| Compound | Functional | Remark | BDE at 298 K [kJ mol⁻¹] | ΔS of reaction at T = 298 K and p = 1 bar [J/(mol K)] |
|---|---|---|---|---|
| gas-phase reaction GaEt3(C2H4) → GaEt3 + C2H4 | PBE0-D3(BJ) | this method missed its lab check; a ligand is only loosely held | 26.8 | 136 |